First-principles data

formula & symmetry & method & remark & mixing enthalpy with respect to Pca21 ZrO$_{2}$ and Pca21 HfO$_{2}$ [meV/atom] \\
\hline
HfZrO4 & Pc & rev-vdW-DF2 & doubtful: it includes the strain energy of another functional's geometry & 0.272 \\